Calculated properties

[r2SCAN] (01-12)-oriented 3R-YCuO2 surface: specific surface energy = 0.81 J/m²
[r2SCAN] (10-11)-oriented rhombohedral Ca2Pd3Ge surface (space group R-3m): specific surface energy = 1.09 J/m²
[r2SCAN] (110)-oriented B2 ScPt surface: specific surface energy = 1.27 J/m²
[PBE] (10-14)-oriented rhombohedral CaNbN2 surface (space group R-3m): specific surface energy = 0.72 J/m²
[r2SCAN] (001)-oriented tetragonal PdAc2O4 surface (space group I4/mmm): specific surface energy = 1.46 J/m²
[r2SCAN+rVV10] rock-salt SrO (space group Fm-3m), (100) surface: specific surface energy = 0.76 J/m²
[r2SCAN+rVV10] (001)-oriented tetragonal Hf2Pb surface (space group I4/mmm): specific surface energy = 1.65 J/m²
[r2SCAN+rVV10] (301)-oriented tetragonal Cs2PdI2Cl4 surface (space group I4/mmm): specific surface energy = 0.25 J/m²
[PBE] (101)-oriented tetragonal NbRh surface (space group P4/mmm): specific surface energy = 2.20 J/m²
[PBE] (001)-oriented tetragonal CsLa3SbTe surface (space group I4/mmm): specific surface energy = 0.07 J/m²
[r2SCAN] (111)-oriented tetragonal BaHo2BeO5 surface (space group P4/mbm): specific surface energy = 0.94 J/m²
[r2SCAN+rVV10] AcH3 (space group Fm-3m), (110) surface: specific surface energy = 0.97 J/m²